Relaxed structures from a DFT study of a Ge vacancy near the interface of HfO2 on Ge(001)

They can include metastable forms and reference structures, such as a clean host or a free molecule. Learned potentials proposed many of the starting structures, and made any amorphous part.

A periodic cell (Ge87H4Hf37O86, charge -1, net moment 1 μB), relaxed in HSE06:
214
Lattice="11.3521 0 0 0 11.3521 0 -0.0988 -0.4446 27.7928" pbc="T T T"
Ge 0.367 2.408 0.515
Ge 8.174 5.501 0.54
Ge 5.879 7.92 0.499
Ge 11.133 8.73 0.508
Ge 2.667 0.024 0.633
Ge 3.301 4.982 0.611
Ge 5.125 3.212 0.653
Ge 8.828 11.243 0.706
Ge 9.848 6.986 1.715
Ge 7.108 9.751 1.735
Ge 4.232 1.347 1.944
Ge 1.488 4.067 1.948
Ge 4.225 6.851 1.946
Ge 6.957 4.06 2.045
Ge 1.341 9.866 2.019
Ge 10.117 1.357 2.105
Ge 11.328 5.578 3.186
Ge 5.701 11.202 3.219
Ge 2.818 8.372 3.298
Ge 8.517 8.385 3.277
Ge 8.523 2.717 3.38
Ge 2.817 2.656 3.46
Ge 5.671 5.566 3.472
Ge 0.049 11.233 3.556
Ge 7.114 1.228 4.729
Ge 9.956 4.195 4.736
Ge 1.397 6.94 4.703
Ge 4.28 9.811 4.705
Ge 4.251 4.105 4.827
Ge 7.124 7.015 4.793
Ge 9.906 9.768 4.8
Ge 1.463 1.295 4.937
Ge 5.718 2.677 6.173
Ge 0.004 2.771 6.221
Ge 2.824 5.552 6.172
Ge 8.56 5.601 6.196
Ge 0.023 8.362 6.172
Ge 5.695 8.428 6.184
Ge 2.913 11.196 6.244
Ge 8.501 11.204 6.202
Ge 4.347 1.278 7.647
Ge 9.93 1.301 7.592
Ge 7.127 4.142 7.58
Ge 1.461 4.156 7.645
Ge 4.243 7 7.574
Ge 1.448 9.771 7.615
Ge 9.98 6.986 7.651
Ge 7.113 9.807 7.655
Ge 0.015 -0.125 8.989
Ge 2.898 2.7 9.032
Ge 8.545 2.743 9.017
Ge 5.683 5.584 8.973
Ge 0.094 5.609 9.056
Ge 2.869 8.378 9.066
Ge 8.59 8.443 9.074
Ge 5.708 11.193 9.099
Ge 1.543 1.177 10.397
Ge 7.155 1.307 10.444
Ge 4.309 4.176 10.446
Ge 10.02 4.158 10.396
Ge 7.098 7.007 10.405
Ge 10.089 9.775 10.541
Ge 4.186 9.87 10.525
Ge 1.387 7.086 10.554
Ge 0.146 2.67 11.714
Ge 5.689 2.683 11.843
Ge 8.606 5.631 11.763
Ge 8.656 -0.059 11.866
Ge 2.802 5.553 11.861
Ge 5.723 8.479 11.857
Ge 2.531 10.955 12.061
Ge 0.356 8.719 12.174
Ge 4.084 1.279 13.067
Ge 7.434 3.926 13.081
Ge 4.369 6.885 13.216
Ge 10.059 7.065 13.187
Ge 7.126 9.991 13.249
Ge 10.221 1.286 13.288
Ge 1.399 4.1 13.252
Ge 6.146 5.532 14.258
Ge 10.907 5.133 14.424
Ge 5.536 0.018 14.493
Ge 9.344 3.213 14.523
Ge 8.362 8.334 14.545
Ge 2.778 2.636 14.669
O 7.02 7.094 14.722
Ge 0.498 0.222 15.117
O 4.478 10.313 15.385
H 6.319 0.931 15.489
Ge 3.796 7.514 15.509
O 1.646 1.582 15.72
O 3.78 3.434 15.831
H -0.016 5.383 15.86
O 6.075 5.157 16.029
O 8.98 2.869 16.282
O 2.61 8.544 16.32
O 8.22 8.647 16.343
O 3.184 6.056 16.379
O 10.803 0.055 16.583
O 5.077 8.095 16.629
O 8.557 5.848 16.828
Hf 6.77 7.014 16.855
O 11.276 8.178 17.098
O 7.975 0.343 17.219
Hf 7.614 4.025 17.345
Hf 3.995 10.007 17.313
O 4.244 0.741 17.447
O 2.007 10.704 17.526
O 5.8 3.099 17.554
Hf 4.076 4.462 17.558
Hf 1.68 7.116 17.572
O 0.19 5.78 17.86
Hf 6.236 1.144 17.955
Hf 2.322 1.334 17.961
Hf 9.772 1.551 17.981
O 2.215 3.386 17.958
Hf 9.828 6.98 18.132
Hf 8.085 9.885 18.147
Hf 0.14 10.01 18.181
O 6.014 10.273 18.152
O 5.601 5.888 18.336
O 7.661 7.634 18.574
O 0.424 1.251 18.724
O 8.027 2.381 18.718
O 10.358 3.486 18.808
O 2.71 5.707 18.812
O 9.676 -0.216 18.924
O 1.602 8.398 19.041
O 9.802 8.872 18.965
Hf 0.832 4.296 19.148
O 7.902 4.869 19.068
O 3.861 9.806 19.438
O 5.683 0.976 19.841
O 4.2 3.789 19.811
O 2.797 1.141 19.918
O 10.049 6.335 19.976
Hf 6.718 6.372 19.959
O 7.635 10.217 20.116
O 0.47 10.395 20.139
Hf 9.019 3.833 20.454
O 5.961 8.168 20.532
Hf 5.6 10.24 20.472
O 1.196 3.023 20.726
Hf 3.309 5.483 20.781
Hf 2.363 9.166 20.774
Hf 0.803 1.008 20.936
O 10.085 1.723 20.877
Hf 4.396 2.113 20.911
O 1.179 5.532 20.859
Hf 9.506 10.277 20.935
O 3.3 7.4 21.298
O 7.835 5.38 21.352
O 5.293 5.783 21.452
O 10.405 4.459 21.77
Hf 10.799 6.69 21.828
O 9.407 8.5 21.869
O 0.79 8.302 22.017
O 4.146 9.603 21.962
O 8.019 2.99 22.073
O 1.922 10.864 22.067
O 5.363 0.349 22.236
O 10.783 -0.266 22.376
O 8.309 0.054 22.398
Hf 5.113 7.777 22.387
O 3.149 1.779 22.457
O 5.257 3.154 22.536
Hf 0.886 4.022 22.522
O 2.932 4.442 22.472
Hf 9.449 1.677 22.797
Hf 6.716 4.514 22.768
O 6.683 9.189 22.842
O 0.303 2.027 23.066
Hf 3.582 -0.097 23.317
O 6.693 6.696 23.342
O 9.484 6.449 23.394
Hf 0.598 9.758 23.423
O 0.659 5.839 23.464
Hf 8.332 8.185 23.686
Hf 6.72 -0.258 23.761
Hf 3.669 3.253 23.934
O 2.493 9.691 24.175
O 4.559 7.506 24.32
O 9.607 3.406 24.441
O 10.336 8.951 24.429
O 1.649 3.68 24.563
O 7.252 1.515 24.697
O 7.324 4.637 24.683
O 4.947 10.539 24.67
O 9.82 0.964 24.761
O 2.845 1.395 24.837
O 4.777 4.721 24.753
O 8.052 9.942 24.889
Hf 0.833 1.671 25.042
O 0.456 -0.345 25.143
Hf 9.271 5.386 25.069
Hf 6.015 6.288 25.265
Hf 1.369 5.716 25.406
O 8.044 7.045 25.463
Hf 3.606 8.818 25.597
Hf 9.836 10.483 25.637
Hf 8.659 2.286 25.824
O 2.142 7.486 25.758
O 10.935 5.722 26.127
O 11.021 2.324 26.676
O 5.199 7.774 26.663
O 2.532 4.85 26.844
O 8.622 4.105 26.942
O 8.636 0.455 27.026
H 5.515 2.368 27.039
H 0.388 7.92 27.006
O 3.311 9.948 27.22
O 6.709 6.032 27.612
O 9.926 9.648 27.622
O 1.485 0.806 27.662

A periodic cell (Ge87H4Hf37O86, charge -1, net moment 1 μB), relaxed in HSE06:
214
Lattice="11.3521 0 0 0 11.3521 0 -0.0988 -0.4446 27.7928" pbc="T T T"
Ge 0.361 2.415 0.51
Ge 8.169 5.506 0.536
Ge 5.875 7.928 0.494
Ge 11.128 8.736 0.501
Ge 2.662 0.027 0.631
Ge 5.114 3.217 0.649
Ge 3.29 4.988 0.613
Ge 8.821 11.249 0.7
Ge 9.843 6.994 1.707
Ge 7.1 9.759 1.727
Ge 4.221 1.353 1.94
Ge 1.48 4.071 1.947
Ge 4.219 6.859 1.939
Ge 6.948 4.065 2.039
Ge 1.333 9.87 2.016
Ge 10.105 1.367 2.097
Ge 11.318 5.583 3.178
Ge 5.692 11.208 3.209
Ge 2.811 8.376 3.292
Ge 8.508 8.392 3.266
Ge 8.512 2.724 3.374
Ge 2.805 2.659 3.456
Ge 5.662 5.573 3.464
Ge 0.035 11.243 3.546
Ge 7.097 1.236 4.719
Ge 9.943 4.207 4.726
Ge 1.387 6.943 4.695
Ge 4.27 9.818 4.695
Ge 4.24 4.11 4.816
Ge 7.116 7.024 4.781
Ge 9.892 9.779 4.789
Ge 1.445 1.303 4.93
Ge 5.706 2.686 6.165
Ge -0.013 2.784 6.21
Ge 2.814 5.552 6.161
Ge 8.545 5.609 6.188
Ge 0.007 8.367 6.155
Ge 5.688 8.435 6.17
Ge 2.899 11.204 6.227
Ge 8.483 11.215 6.189
Ge 4.324 1.286 7.63
Ge 9.901 1.324 7.574
Ge 1.444 4.165 7.638
Ge 7.115 4.15 7.573
Ge 4.245 6.994 7.551
Ge 9.966 6.999 7.638
Ge 1.436 9.774 7.591
Ge 7.096 9.818 7.645
Ge -0.014 -0.118 8.941
Ge 2.887 2.711 9.022
Ge 8.522 2.76 9.02
Ge 0.066 5.613 9.044
Ge 5.675 5.587 8.974
Ge 2.86 8.366 9.022
Ge 5.694 -0.135 9.078
Ge 8.574 8.45 9.063
Ge 1.454 1.228 10.351
Ge 7.128 1.312 10.44
Ge 4.285 4.188 10.447
Ge 10.014 4.166 10.401
Ge 7.093 7.016 10.405
Ge 1.402 7.075 10.52
Ge 4.197 9.829 10.472
Ge 10.023 9.853 10.505
Ge 0.067 2.648 11.747
Ge 5.651 2.681 11.834
Ge 8.618 5.659 11.764
Ge 8.668 0.038 11.887
Ge 2.785 5.551 11.88
Ge 5.718 8.478 11.858
Ge 2.536 10.985 11.902
Ge 0.34 8.762 12.032
Ge 4.035 1.268 13.106
Ge 7.432 3.92 13.082
Ge 1.373 4.08 13.248
Ge 4.367 6.887 13.221
Ge 10.092 7.11 13.223
Ge 7.132 10.015 13.207
Ge 10.343 1.151 13.388
Ge 6.156 5.536 14.249
Ge 10.874 5.116 14.418
Ge 5.535 0.005 14.48
Ge 9.354 3.135 14.47
Ge 8.358 8.372 14.536
Ge 2.738 2.634 14.713
O 7.051 7.094 14.703
Ge 0.733 -0.047 15.249
H 6.314 0.951 15.446
O 4.486 10.307 15.385
Ge 3.813 7.526 15.514
O 1.687 1.58 15.79
O 3.803 3.462 15.8
H -0.033 5.365 15.85
O 6.099 5.163 16.019
O 9.005 2.861 16.258
O 2.634 8.55 16.34
O 8.224 8.658 16.332
O 3.204 6.065 16.377
O 10.834 0.018 16.632
O 5.107 8.102 16.616
O 8.582 5.85 16.826
Hf 6.792 7.013 16.845
O -0.059 8.171 17.099
O 7.985 0.33 17.203
Hf 7.647 4.014 17.323
Hf 4.017 10.013 17.323
O 4.265 0.744 17.452
O 5.822 3.103 17.535
Hf 4.1 4.469 17.547
O 2.02 10.708 17.527
Hf 1.699 7.116 17.578
Hf 9.806 1.535 17.947
O 0.21 5.777 17.857
Hf 6.261 1.153 17.96
Hf 2.339 1.342 17.959
O 2.25 3.395 17.958
Hf 9.847 6.977 18.126
Hf 8.097 9.888 18.149
Hf 0.138 10.002 18.194
O 6.026 10.275 18.16
O 5.605 5.902 18.325
O 7.676 7.635 18.565
O 0.447 1.273 18.74
O 8.05 2.37 18.688
O 10.373 3.49 18.793
O 2.728 5.71 18.811
O 9.678 -0.203 18.947
O 9.811 8.873 18.96
Hf 0.851 4.291 19.14
O 7.895 4.856 19.057
O 1.61 8.394 19.052
O 3.869 9.809 19.44
O 5.703 0.984 19.845
O 4.224 3.794 19.816
O 2.817 1.149 19.93
Hf 6.727 6.376 19.945
O 10.056 6.327 19.97
O 7.642 10.216 20.12
O 0.484 10.402 20.146
Hf 9.04 3.842 20.438
O 5.967 8.173 20.525
Hf 5.609 10.246 20.472
O 1.216 3.033 20.73
Hf 3.321 5.486 20.779
Hf 2.369 9.171 20.778
Hf 0.816 1.018 20.932
O 10.104 1.746 20.883
Hf 4.41 2.118 20.916
O 1.189 5.537 20.853
Hf 9.506 10.29 20.944
O 7.855 5.397 21.339
O 3.31 7.403 21.298
O 5.308 5.788 21.446
O 10.415 4.467 21.772
Hf 10.805 6.694 21.824
O 9.415 8.506 21.869
O 0.797 8.308 22.02
O 4.152 9.61 21.964
O 8.028 3.001 22.056
O 1.928 10.873 22.072
O 5.369 0.358 22.237
O 10.786 -0.252 22.379
O 8.312 0.072 22.398
Hf 5.122 7.783 22.379
O 3.162 1.79 22.467
O 5.268 3.172 22.548
Hf 0.898 4.032 22.52
O 2.944 4.456 22.478
Hf 6.735 4.526 22.749
Hf 9.461 1.696 22.792
O 6.691 9.197 22.836
O 0.311 2.041 23.074
Hf 3.587 -0.088 23.316
O 6.697 6.702 23.339
O 9.488 6.455 23.392
Hf 0.6 9.768 23.421
O 0.665 5.851 23.459
Hf 8.336 8.191 23.684
Hf 6.723 -0.251 23.759
Hf 3.678 3.266 23.941
O 2.493 9.704 24.18
O 4.562 7.514 24.315
O 9.594 3.411 24.434
O 10.339 8.96 24.43
O 1.655 3.693 24.565
O 7.229 1.522 24.709
O 7.317 4.644 24.673
O 4.951 10.542 24.669
O 9.806 0.971 24.758
O 2.85 1.406 24.846
O 4.759 4.731 24.795
O 8.053 9.947 24.887
Hf 0.843 1.683 25.042
O 0.453 -0.33 25.141
Hf 9.267 5.393 25.066
Hf 6.011 6.292 25.26
Hf 1.368 5.725 25.401
O 8.046 7.049 25.463
Hf 3.609 8.825 25.592
Hf 9.836 10.494 25.633
Hf 8.645 2.292 25.816
O 2.146 7.494 25.758
O 10.931 5.732 26.12
O 11.023 2.335 26.673
O 5.201 7.783 26.66
O 8.616 4.111 26.94
O 2.508 4.86 26.857
O 8.63 0.463 27.024
H 5.501 2.37 27.036
H 0.389 7.929 27.002
O 3.31 9.95 27.223
O 6.705 6.04 27.615
O 9.923 9.656 27.622
O 1.475 0.806 27.665

A periodic cell (Ge87H4Hf37O86, charge -3, net moment 1 μB), relaxed in HSE06:
214
Lattice="11.3521 0 0 0 11.3521 0 -0.0988 -0.4446 27.7928" pbc="T T T"
Ge 0.412 2.424 0.498
Ge 8.163 5.503 0.537
Ge 5.873 7.927 0.487
Ge 11.088 8.756 0.498
Ge 2.691 0.008 0.63
Ge 5.107 3.212 0.68
Ge 3.301 4.989 0.659
Ge 8.787 11.291 0.713
Ge 9.819 6.996 1.716
Ge 7.084 9.763 1.732
Ge 4.216 1.343 1.969
Ge 1.48 4.067 1.977
Ge 4.221 6.867 1.953
Ge 1.321 9.868 2.002
Ge 10.119 1.383 2.086
Ge 6.941 4.072 2.057
Ge 11.293 5.575 3.191
Ge 5.677 11.191 3.236
Ge 2.784 8.368 3.294
Ge 8.477 8.387 3.28
Ge 8.506 2.718 3.378
Ge 2.789 2.645 3.485
Ge 5.641 5.569 3.487
Ge 0.019 11.234 3.543
Ge 7.088 1.226 4.731
Ge 9.915 4.197 4.744
Ge 1.359 6.937 4.706
Ge 4.237 9.801 4.708
Ge 4.212 4.107 4.842
Ge 7.079 7.023 4.806
Ge 9.868 9.772 4.795
Ge 1.418 1.287 4.949
Ge 5.677 2.668 6.175
Ge 11.301 2.761 6.232
Ge 2.763 5.538 6.19
Ge 8.505 5.595 6.199
Ge 5.633 8.418 6.204
Ge 11.318 8.351 6.17
Ge 2.868 11.181 6.245
Ge 8.459 11.196 6.212
Ge 4.287 1.272 7.643
Ge 9.874 1.296 7.614
Ge 7.074 4.136 7.585
Ge 4.174 6.982 7.595
Ge 1.387 9.762 7.607
Ge 1.382 4.151 7.673
Ge 9.912 6.981 7.653
Ge 7.052 9.81 7.665
Ge -0.033 -0.138 9
Ge 2.829 2.68 9.034
Ge 8.479 2.739 9.037
Ge 5.612 5.548 8.986
Ge -0.019 5.592 9.085
Ge 2.768 8.359 9.069
Ge 8.512 8.423 9.079
Ge 5.646 11.204 9.104
Ge 1.468 1.176 10.428
Ge 7.006 6.994 10.405
Ge 7.09 1.313 10.472
Ge 4.226 4.133 10.457
Ge 9.924 4.137 10.469
Ge 4.132 9.836 10.482
Ge 10.026 9.765 10.536
Ge 1.313 7.022 10.57
Ge 8.611 -0.066 11.845
Ge 0.071 2.654 11.782
Ge 8.441 5.597 11.813
Ge 5.513 8.348 11.842
Ge 5.61 2.672 11.892
Ge 2.816 5.592 11.863
Ge 2.485 10.903 12.019
Ge 0.232 8.629 12.206
Ge 4.02 1.193 13.098
Ge 6.997 9.948 13.057
Ge 7.134 4.083 13.241
Ge 10.104 1.278 13.346
Ge 1.342 4.159 13.252
Ge 9.864 7.033 13.257
Ge 3.845 7.222 13.401
Ge 5.621 5.728 14.28
Ge 10.775 5.094 14.442
Ge 5.62 0.008 14.471
Ge 8.075 8.331 14.501
Ge 2.66 2.57 14.624
Ge 9.135 3.23 14.559
O 6.67 7.184 14.735
Ge 1.496 9.003 15.04
Ge 0.359 0.142 15.073
H 6.485 1.012 15.295
O 1.505 1.505 15.625
O 4.905 10.211 15.554
H 11.203 5.334 15.88
O 3.627 2.983 16.017
O 5.655 5.284 16.038
O 2.871 8.554 16.15
O 7.849 8.771 16.244
O 8.892 2.921 16.349
O 2.939 5.69 16.291
O 0.446 8.32 16.36
O 10.719 0.066 16.583
O 8.373 5.874 16.669
Hf 6.516 7.106 16.862
O 8.041 0.395 17.305
Hf 1.954 7.069 17.34
Hf 4.107 9.825 17.33
O 5.86 3.041 17.441
Hf 7.565 4.135 17.448
Hf 4.015 4.464 17.394
O 2.078 10.713 17.379
O 4.325 0.689 17.459
O 4.921 7.968 17.49
Hf 2.445 1.35 17.736
Hf 6.244 1.132 17.949
O 0.239 5.951 17.876
Hf 9.789 1.499 18.013
O 2.151 3.376 18.011
O 9.98 8.732 18.112
Hf 8.162 9.834 18.093
Hf 0.265 10.044 18.132
Hf 9.692 6.731 18.158
O 6.103 10.296 18.25
O 5.976 5.551 18.393
O 7.702 7.66 18.548
O 0.494 1.067 18.655
O 8.085 2.519 18.84
O 10.51 3.408 18.8
O 2.847 5.734 18.794
O 1.679 8.442 18.87
O 8.467 5.105 18.988
O 9.729 11.019 18.973
Hf 0.879 4.373 19.137
O 3.895 9.896 19.49
O 2.832 1.167 19.798
O 4.238 3.758 19.813
O 5.772 1.001 19.866
Hf 6.865 6.394 19.95
O 10.127 6.701 20.074
O 7.734 10.112 20.127
O 0.491 10.293 20.134
Hf 9.085 3.709 20.428
Hf 5.683 10.226 20.44
O 6.03 8.143 20.531
O 1.221 3.01 20.707
Hf 3.41 5.464 20.74
Hf 2.398 9.126 20.685
Hf 0.937 0.975 20.753
O 10.128 1.638 20.835
Hf 4.404 2.098 20.849
O 1.261 5.556 20.868
Hf 9.487 10.494 21.049
O 3.369 7.388 21.245
O 7.856 5.233 21.26
O 5.373 5.776 21.428
O 10.486 4.429 21.684
Hf 10.919 6.742 21.858
O 9.51 8.686 21.959
O 4.189 9.567 21.975
O 1.987 10.847 21.984
O 8.109 2.959 22.125
O 0.891 8.308 22.081
O 5.422 0.315 22.239
O 10.872 -0.142 22.437
O 8.334 0.155 22.437
O 3.18 1.753 22.429
O 3.014 4.419 22.438
Hf 5.162 7.763 22.357
O 5.325 3.128 22.492
Hf 0.984 4.019 22.502
Hf 6.763 4.48 22.749
O 6.741 9.188 22.844
Hf 9.614 1.757 22.852
Hf 3.63 -0.129 23.244
O 0.34 2.135 23.227
O 6.763 6.675 23.316
O 9.523 6.464 23.357
Hf 0.615 9.816 23.41
O 0.699 5.797 23.481
Hf 8.39 8.218 23.679
Hf 6.731 -0.25 23.78
Hf 3.782 3.239 23.904
O 2.471 9.79 24.229
O 4.613 7.509 24.302
O 9.55 3.386 24.439
O 10.392 9.002 24.485
O 1.812 3.721 24.58
O 4.964 10.472 24.648
O 7.359 4.605 24.692
O 4.842 4.729 24.729
O 9.54 0.953 24.752
O 6.938 1.546 24.815
O 3.022 1.428 24.858
O 8.057 9.932 24.912
Hf 9.316 5.381 25.04
O 0.4 -0.193 25.114
Hf 1.049 1.738 25.123
Hf 6.066 6.298 25.243
Hf 1.425 5.718 25.416
O 8.094 7.024 25.456
Hf 3.657 8.846 25.562
Hf 9.827 10.543 25.648
O 2.193 7.496 25.712
Hf 8.434 2.32 25.769
O 10.968 5.712 26.106
O 5.227 7.784 26.642
O 11.172 2.394 26.653
O 2.54 4.887 26.897
O 8.619 4.101 26.953
H 0.305 7.937 26.978
O 8.581 0.523 27.05
H 5.48 2.368 27.06
O 3.352 9.927 27.229
O 1.544 0.815 27.64
O 6.703 6.036 27.603
O 9.896 9.699 27.632
